Computed values

rev-vdW-DF2 gives solid C6H18Cl2NSbSi2 (SMILES C[Si](C)(C)[N]([Sb]([Cl])[Cl])[Si](C)(C)C) (molecular crystal, space group P32, 9 formula units per primitive cell) a mean Sb-Cl bond length of 2.446 Å, a mean Sb-N bond length of 2.031 Å, a mean Si-N bond length of 1.779 Å, a mean Si-C bond length of 1.879 Å, a nearest Sb–Sb distance between neighbouring molecules of 4.23 Å and an intermolecular d_min(Sb···Cl) of 3.61 Å.
RPBE//rev-vdW-DF2 gives Al(CH3)3* → Al(CH3)2* + CH3* over Al3Sc(111) terminated by Al and Sc, acac precoverage 2.5 nm⁻² (2.03 nm² cell, acac: acetylacetonate) (remark: the layer rearranges into a higher form than its reference, and a lower one may exist) a reverse activation barrier from the separately adsorbed products of 1.45 eV and an E_TS − E(gas-phase reactant) of 1.04 eV.
HSE06 on r²SCAN geometries predicts that an O atom (bonded to 2 Ga and 1 Zn; 3.59 Å from the defect) at interstitial H (charge +1; as a hydroxyl; nearest metals Ga at 2.5 Å, Ga at 2.6 Å, Ga at 2.6 Å, Ga at 2.7 Å and Ga at 3.3 Å) in amorphous gallium-zinc oxide (5:1 Ga:Zn) (remark: such values missed their lab check; a learned potential made the glass; includes a lasting rearrangement of the glass) has a C_Q (e²qQ/h) of ¹⁷O of 5.75 MHz.
RPBE-D3(0) on r²SCAN+rVV10 geometries gives one O atom on free-standing graphene with a six-atom hole (one ring) whose 6 rim atoms each carry one F (remark: r2SCAN+rVV10 missed the one such barrier measured; only between two bound sites, not for getting free; partly strain, at r2SCAN+rVV10's lattice constant) an energy barrier for passing through the sheet from the landing site of 0.79 eV.
PBEsol predicts that substitutional N on the O site in monoclinic HfO2 (threefold O site, charge +4, 1 unpaired electron, N relaxed off the site, like an interstitial beside a vacancy) has a d(N–O) for the 4th closest O atom among the neighbours of N and of its initial site of 2.79 Å, a N–O stretching force constant for the 4th nearest O among the neighbors of N and of its initial site of 1.0 eV/Å², a d(N–O) for the 5th closest O atom among the neighbours of N and of its initial site of 2.83 Å and a N–O stretching force constant for the 5th nearest O among the neighbors of N and of its initial site of 0.2 eV/Å².
rev-vdW-DF2 gives CH3CHI/Rh(111) with 1.9 EtCp nm⁻² preadsorbed (1.57 nm² cell) a minimum adsorbate–surface C–Rh distance of 2.01 Å, a minimum adsorbate–surface I–Rh distance of 2.70 Å, a max. C-H bond length (adsorbate) of 1.11 Å, a r(C–C) within the adsorbate of 1.51 Å and a carbon–iodine bond length in the adsorbate of 2.30 Å.
r²SCAN-D4/SMD//B3LYP-D4 gives Si–C scission (cluster: Si(OH)3-CH3, model for: low-k OSG, etchant: aq. OH⁻) (2 further explicit waters, etchant at 1 mol/L, associative path) (remark: this method missed its lab check; B3LYP-D4 and ωB97M-V disagree, so the saddle may be misplaced) an activation free energy at 25 °C (largest rise from the reactants or any earlier minimum) of 126.9 kJ/mol and a log10 of the per-bond transition state theory rate in s⁻¹ at 25 °C in 1 M etchant of -9.4.
ωB97X-D3(BJ) predicts that an intermediate in the gas-phase protonolysis reaction IrF6 + PH3 → Ir(PH2)F5 + HF (quartet, whose only reacting bonds are the old Ir-F and the new H-F) has a hydrogen–fluorine distance for the bond that the reaction forms of 1.01 Å and a MBO of the H–F bond that forms in the reaction of 0.70.
HISS gives near-interfacial nitrogen vacancy in the Al2SiO5/GaN(0001) system (0.8 Å into the GaN from interface 2, the N face, (000-1), of GaN against Al2SiO5) (remark: one site in one model; includes a wider rearrangement of the stack; the same calculation in HSE06 missed its lab check) a thermodynamic charge transition level ε(+3/+1) referenced to the GaN valence band maximum of 1.13 eV and a thermodynamic charge transition level ε(+1/-1) referenced to the GaN valence band maximum of 4.00 eV.
RPBE//r²SCAN+rVV10 predicts that the etch step *Re + *O → ReO(g) (the Re is an adatom, and takes O from the terrace) on Re(0001) + 1.0 O nm⁻² (terrace) (1.05 nm² cell) (remark: not checked against measurements) has a reaction barrier of 1.44 eV and a reverse barrier height referenced to the adsorbed products of 0.58 eV.
r²SCAN-D4//ωB97X-D3(BJ) predicts that the gas-phase dissociative ionization e⁻ + Sb(SMe)3 → Sb(SMe)2 + SMe⁺ (rearranged) + 2 e⁻ (remark: not checked against measurements) has a 0 K thermochemical limit for the reaction of 10.33 eV.
DD-r²SCAN gives a missing O atom adjacent to substitutional F on the O site in wurtzite BeO (space group #186) (in its lowest form at each charge) (remark: not checked against measurements) a lowest eigenvalue of the elastic dipole tensor in charge state +1, with the Fermi level at the VBM (positive for lattice expansion) of -3.0 eV, an elastic dipole tensor, middle principal component, q = +1, E_F at VBM, positive if the defect expands the lattice of -1.8 eV and a most positive principal value of the elastic dipole tensor for charge state +1, Fermi level pinned at the VBM (positive for an expansive defect) of 5.5 eV.
transition-state theory on HSE06-D3(BJ)//r²SCAN+rVV10 gives the etch step (*Ge)GeF3 + H2O(g) → *GeH + GeF3(OH)(g) (H2O breaking the last Ge-Ge back bond) on Ge(111) with a single hydrogen atom chemisorbed on each first-layer germanium atom (1.25 nm² cell) (remark: r2SCAN+rVV10 missed its lab check on barriers) a log₁₀[r(1 Torr, 25 °C)/s⁻¹] for reaction from the gas phase (r per free site) of -30.7, a log₁₀[r(1 Torr, 250 °C)/s⁻¹] for reaction from the gas phase (r per free site) of -16.5, a log₁₀[r(1 Torr, 600 °C)/s⁻¹] for reaction from the gas phase (r per free site) of -8.8, a log10 k (k in s⁻¹, reaction from the adsorbed state, 25 °C) of -24.4 and a log10 k (k in s⁻¹, reaction from the adsorbed state, 250 °C) of -8.8.
r²SCAN on HSE06 geometries predicts that substitutional Mn on the Al site in w-AlN (charge -1, spin 5/2, about C3v symmetry, nucleus: N with 3 Al at 1.84 to 1.85 Å and 1 Mn at 2.08 Å, 2.08 Å from the atom with the most spin) has a quadrupolar coupling constant C_Q for nitrogen-14 of -0.01 MHz and an integrated spin magnetization in the atom's Voronoi volume of 0.082 electrons.
B3LYP-D4/C-PCM predicts that the first transition state in the aqueous cleavage of the Ti-O bond of Ti(OH)3-OTi(OH)3 (a cluster model of TiO2) by two HF (3 further explicit waters, etchant at 1 mol/L, its parts already together, a path on which the metal first binds the new group; at this point: Ti-F forms) has an imaginary frequency (absolute value) of 104 cm^-1 and an angle between the incoming and leaving groups at the reaction center of 82 °.
PBEsol gives the band of the antisymmetric C-H stretch of CH3 bonded to N (2 modes per cell) at the reacting site after the step SiMe3(NMe2) → SiMe3* + NMe2* on adsorbate-free Cu(111) (0.9 nm² cell) (remark: not checked against measurements; the product may have lower forms) an infrared intensity per cell for polarization perpendicular to the surface of 1.3 km/mol.
RPBE//rev-vdW-DF2 predicts that IrF6 adsorbate on the Si-terminated (011) surface of IrSi (axis setting b < a < c) precovered with 5.1 F atoms per nm² (1.57 nm² cell) (remark: the same calculation in rev-vdW-DF2 missed its lab check on clean surfaces; an adsorbed state may be short-lived; it may split as it lands) has a ΔE_ads relative to the clean surface (positive = weaker adsorption) of 3.30 eV.
r2SCAN gives an added W atom in a-Ni50Zr50 (relaxed from the largest voids, mean over sites) (remark: this method missed its lab check; a learned potential made the glass; single hops understate the barrier to diffusion) a lowest barrier for a single hop of 1.23 eV.
rev-vdW-DF2 predicts that upward diffusion of subsurface oxygen at the Ni/Si-terminated (010) facet of NiSi (axes b < a < c, 1.7 O atoms/nm², from its most stable site up to 2.15 Å deep to that on the surface) (remark: not checked against measurements; a whole plane shifted sideways, so it may depend on the slab's size; a lower route may have been missed) has an E_a (overall, without ZPE) of 0.62 eV.
HSE06 ΔSCF on r²SCAN+rVV10 geometries predicts that a Zr atom (bonded to 4 N, and to F of the surface) of intact adsorbed Zr(NMe2)4 on silicon (100) surface in the 2×1 reconstruction with one fluorine atom bonded to each dimer atom (coverage 0.85 per nm²) (remark: not checked against measurements; at best metastable, as a reacted form is lower; less sure for a transition metal in a compound) has a zirconium 3d5/2 core-level binding energy shift relative to Zr with 4 N neighbours in gaseous Zr(NMe2)4 of 1.22 eV.
r2SCAN predicts that substitutional Co on an Si site at the coincidence interface between tetragonal WSi2(110) and Si-terminated cubic 3C-SiC(111) (substituting on the most compressed Si site, one solute atom per 0.71 nm², matched at 4:9 surface cells, rotated by 0.2°, SiC strained by -1.7% and -2.5%) (remark: not checked against measurements; an idealized interface, with no sites tried inside the SiC; may not be fully relaxed) has an energy of the segregated solute minus that of the solute on a substitutional site in bulk WSi2 of 0.64 eV.
B3LYP-D4/C-PCM gives the third intermediate of the wet etch of HfO2 by aqueous H3PO4, for cleavage of the Hf-O bond of the cluster Hf(OH)3-OHf(OH)3 (1 further explicit water, etchant at 1 mol/L, a path on which the metal first binds the new group; at this point: with the bond whole and a new group other than water on the metal) a Hf(central)–O(leaving) bond length of 2.144 Å.
RPBE on r²SCAN+rVV10 geometries gives a shorted metal-ferroelectric-metal structure of Pca2_1 Hf0.5Zr0.5O2(001) with Ti-terminated TiN(111) as top and bottom electrodes (8 cation planes thick, ordered alloy, rock-salt TiN strained to fit the film, abrupt single-domain model, polarization counted from cubic fluorite, polarized from bottom to top, with one added O atom between cation planes 5 and 6 from the bottom, one per 79 Å², neutral cell) (remark: not checked against measurements; the added atom left the layer that it was put in; the film became distorted at an interface) a formation energy of the inserted oxygen atom relative to O2 at 0 K, uncorrected of -3.90 eV.
transition-state theory with Eckart tunneling on ωB97M-V//ωB97X-D3(BJ) gives Ta(CH3)3Cl2 + HI → Ta(CH3)2Cl2I + CH4 (gas-phase protonolysis) (remark: this method missed its lab check on rates) a common logarithm of the high-pressure limiting rate coefficient in cm³ molecule⁻¹ s⁻¹ at 100 °C of -19.4, a common logarithm of the high-pressure limiting rate coefficient in cm³ molecule⁻¹ s⁻¹ at 200 °C of -18.2, a common logarithm of the high-pressure limiting rate coefficient in cm³ molecule⁻¹ s⁻¹ at 300 °C of -17.4 and a common logarithm of the high-pressure limiting rate coefficient in cm³ molecule⁻¹ s⁻¹ at 400 °C of -16.7.
r²SCAN on HSE06 geometries predicts that substitutional Cr on the Si site in zincblende SiGe (an ordered alloy, charge 0, spin 1, about Td symmetry, nucleus: Si with 4 Ge at 2.40 Å, 5.53 Å from the atom with the most spin, mean of 6 alike) (remark: may be spin-contaminated) has an integrated spin magnetization in the atom's Voronoi volume of 0.000 electrons.
RPBE ΔSCF on r²SCAN+rVV10 geometries gives a surface Ru atom (bonded to 4 H and 9 Ru, and to Si of the adsorbate; 0.3 Å above the adsorbate-free surface's top heavy atom; one of 2 alike) beside intact adsorbed SiH3(NMe2) on Ru(0001) with one fcc-bound H atom per top-layer Ru atom (coverage 0.99 per nm²) (remark: its lab check passed, but had no case like this) a Ru 3d5/2 core-level binding energy (CLBE, Fermi-level reference, aligned to one measured peak) of 279.97 eV and a Ru 3d5/2 chemical shift referenced to the substrate's own Ru 3d5/2 line of -0.02 eV.
rev-vdW-DF2 gives the SiCl4/CoSi(100) adsorption system (Co/Si-terminated, 3.4 CO/nm² preadsorbed) (1.17 nm² cell) a net charge of the adsorbed species by Bader analysis of 0.02 e, an adsorption-induced work function change of -0.53 eV and a harmonic ν_max of the adsorbate of 608 cm^-1.
r²SCAN+rVV10 predicts that P impurity at the coincidence-matched Cu(111)/bilayer-graphene heterointerface (substituting on the most open Cu site, one solute atom per 0.66 nm², matched at 12:13 surface cells, rotated by 16.1°, graphene strained by -1.5% and -1.5%) (remark: not checked against measurements; an idealized interface, with no sites tried inside the graphene) has a solute segregation energy, referenced to a substitutional site in bulk Cu (negative values favour segregation) of -1.00 eV.
HSE06 ΔSCF on r²SCAN+rVV10 geometries gives a C atom (in C4H13AlNO; bonded to 3 H and N; one of 2 alike) of the adsorbed product of the step O-AlH2(NEtMe2)* + H2O → O-AlH(OH)(NEtMe2)* + H2 (earlier: AlH3(NEtMe2) binds at O-H and loses H as H2) on hydroxylated (0001) surface of α-Al2O3 with a bridging OH density of 15.3 nm⁻² (coverage 0.73 per nm²) (remark: its lab check passed, but had no case like this; the product may have lower forms) a C 1s core ionization energy (relative to the vacuum level of the surface with no adsorbate, calibrated using one experimental peak) of 289.82 eV.
HSE06-D3(BJ)//r²SCAN+rVV10 predicts that the ligand transfer F* + Si(CH3)4 → CH3* + SiF(CH3)3, which hands CH3 to a top Ga atom (originally bonded to 3 N and 3 F) on GaN(0001) with 3 F per 4 outermost Ga atoms (1.40 nm² cell) (remark: not checked against measurements; the polar slab has an unscreened field) has an energy of the most strongly bound state found relative to the separated reactants of -2.36 eV.
r²SCAN on HSE06 geometries gives Ge on Zr's site next to Sc on Zr's site in monoclinic ZrO2 (space group P21/c) (charge 0, spin 1/2, about C1 symmetry, nucleus: Ge with 6 O at 1.86 to 2.02 Å, part of the defect, 1.86 Å from the atom with the most spin) (remark: a lower, rearranged state exists) a ⁷³Ge quadrupolar coupling constant of 6.76 MHz and an integrated spin magnetization in the atom's Voronoi volume of -0.006 electrons.
r²SCAN+rVV10 on rev-vdW-DF2 geometries predicts that an ordered monolayer of the thiol C8H18S (R-SH → RS* + ½ H2, R = octyl) on unmodified NiAl (110) surface (4.33 molecules per nm², 1 per cell) (remark: not checked against measurements) has a SAM formation energy per molecule vs the unfunctionalized surface and gas-phase precursor (negative if exothermic) of -1.83 eV and a bare-surface work function Φ_0 of 4.90 eV.